Computed values

At the hybrid DFT (HSE06) level, the (11-20) surface of CoNiCu2 in P-6m2 (3.7 Å film) (remark: doubtful: it includes the strain energy of another functional's geometry) shows a surface energy per unit area of 1.52 J m-2. At the PET-MAD-S 1.6 (machine-learned potential) level, the (110) surface of yttrium molybdenum nitride (YMoN3) in P2_1/m, no. 11 (6.0 Å film) shows a surface energy per unit area of 0.96 J m-2. According to r2SCAN+rVV10, the (100) surface of Ti-Pt-Ni-Zn compound TiPtNiZn in I-4m2, no. 119 (3.8 Å film) has a surface energy per unit area of 2.33 J m-2. According to r2SCAN+D3(BJ)-ATM+SOC, the (010) surface of gold gallium sulfide (AuGaS2) in Cc, no. 9 (12.6 Å film) (remark: doubtful: it includes the strain energy of another functional's geometry) has a surface energy per unit area of 0.46 J m-2. At the MACE-MPA-0 (machine-learned potential) level, the (100) surface of lithium chloride (LiCl) in P4_2/mnm, no. 136 (13.1 Å film) shows a surface energy per unit area of 0.17 J m-2. At the hybrid DFT (HSE06) level, the (110) surface of vanadium antimonide (V5Sb4) in I4/m, no. 87 (20.7 Å film) (remark: doubtful: it includes the strain energy of another functional's geometry) shows a surface energy per unit area of 0.57 J m-2. At the DFT-PBEsol level, the (100) surface of Ba-Ir-Pt-Ga compound BaIrPtGa2 in P4/nmm, no. 129 (8.7 Å film) shows a surface energy per unit area of 1.09 J m-2. According to DFT (r2SCAN), the (001) surface of platinum germanide (Pt8Ge) in I4/mmm, no. 139 (7.9 Å film) has a surface energy per unit area of 1.79 J m-2. According to HISS, the (110) surface of yttrium rhodium germanide (YRhGe) in Pnma, no. 62 (7.2 Å film) (remark: doubtful: it includes the strain energy of another functional's geometry) has a surface energy per unit area of 1.76 J m-2. At the DFT-PBEsol level, the (110) surface of Ta-Nb-Mo compound Ta4Nb4Mo in I4/mmm, no. 139 (13.8 Å film) shows a surface energy per unit area of 2.42 J m-2. At the HSEsol level, the (010) surface of monoclinic La2MnNiO6 (8.1 Å film) (remark: doubtful: it includes the strain energy of another functional's geometry) shows a surface energy per unit area of 1.46 J m-2. At the DFT (r2SCAN) level, the (110) surface of Ir-Rh-Pt compound IrRh2Pt in P4/mmm, no. 123 (5.7 Å film) shows a surface energy per unit area of 2.63 J m-2. According to DFT (r2SCAN), the (10-10) surface of Hf-Ru-Al compound Hf2RuAl3 in P6_3/mmc, no. 194 (9.0 Å film) has a surface energy per unit area of 1.83 J m-2. According to SOGGA, the (110) surface of vanadium hafnium tantalum carbide (VHfTaC3) in I4mm, no. 107 (4.4 Å film) (remark: doubtful: it includes the strain energy of another functional's geometry) has a surface energy per unit area of 1.95 J m-2. At the hybrid DFT (HSE06) level, the (110) surface of yttrium copper phosphide (YCuP) in I4_1md, no. 109 (6.9 Å film) (remark: doubtful: it includes the strain energy of another functional's geometry) shows a surface energy per unit area of 1.36 J m-2. According to DFT-PBEsol, the (100) surface of Fe-Ga compound Fe5Ga in Cmmm, no. 65 (5.9 Å film) has a surface energy per unit area of 2.56 J m-2. At the r2SCAN+SOC level, the (101) surface of V-Au compound VAu3 in P4/nmm, no. 129 (9.1 Å film) (remark: doubtful: it includes the strain energy of another functional's geometry) shows a surface energy per unit area of 1.28 J m-2. According to DFT-PBEsol, the (010) surface of Cu2SiS3 in Fdd2, no. 43 (11.0 Å film) has a surface energy per unit area of 0.48 J m-2. At the r2SCAN+rVV10 level, the (110) surface of palladium zinc oxide (Pd3Zn2O8) in C2/m, no. 12 (10.0 Å film) shows a surface energy per unit area of 1.60 J m-2. According to DFT-PBEsol, the (010) surface of C54 TiGe2 in Fddd, no. 70 (4.3 Å film) has a surface energy per unit area of 1.66 J m-2. According to HISS, the (100) surface of perovskite CaPbO3 (8.9 Å film) (remark: doubtful: it includes the strain energy of another functional's geometry) has a surface energy per unit area of 1.12 J m-2. At the SCAN level, the (100) surface of OsTe2 in Pnnm (21.1 Å film) (remark: doubtful: it includes the strain energy of another functional's geometry) shows a surface energy per unit area of 1.78 J m-2. According to r2SCAN+D3(BJ), the (100) surface of calcium palladium silver silicide (CaPdAgSi2) in I-4m2, no. 119 (10.5 Å film) has a surface energy per unit area of 1.45 J m-2. At the PET-OMAD-S (machine-learned potential) level, the (110) surface of V-Mo compound V9Mo2 in C2/m, no. 12 (4.0 Å film) shows a surface energy per unit area of 2.81 J m-2. At the PET-OMat-S (machine-learned potential) level, the (10-10) surface of Ca-Ir-Rh-Al compound CaIr2RhAl4 in R-3m, no. 166 (6.1 Å film) shows a surface energy per unit area of 1.40 J m-2. At the EAM (force field) level, the (0001) surface of Pt7Pd2 in P-31m (20.3 Å film) shows a surface energy per unit area of 2.42 J m-2. At the DFT-PBEsol level, the (100) surface of Ca-Au-Al compound CaAuAl in P4/nmm, no. 129 (15.0 Å film) shows a surface energy per unit area of 1.04 J m-2. At the SevenNet-0 (machine-learned potential) level, the (010) surface of Ba4Ag2O in P21/m (11.7 Å film) shows a surface energy per unit area of 0.08 J m-2. According to BEEF-vdW, the (100) surface of U2Ni2Sn in P4/mbm (10.0 Å film) (remark: doubtful: it includes the strain energy of another functional's geometry) has a surface energy per unit area of 1.67 J m-2. At the vdW-DF3-opt1 level, the (11-20) surface of Sr-Ni-Al compound SrNiAl2 in R3m, no. 160 (10.5 Å film) (remark: doubtful: it includes the strain energy of another functional's geometry) shows a surface energy per unit area of 1.13 J m-2. According to HISS, the (010) surface of barium calcium fluoride (Ba2CaF6) in Immm, no. 71 (11.9 Å film) (remark: doubtful: it includes the strain energy of another functional's geometry) has a surface energy per unit area of 1.27 J m-2. At the r2SCAN+D3(BJ) level, the (10-10) surface of Ca-Pd-Ga-Al compound CaPd4Ga2Al in R-3m, no. 166 (3.7 Å film) (remark: doubtful: it includes the strain energy of another functional's geometry) shows a surface energy per unit area of 1.52 J m-2.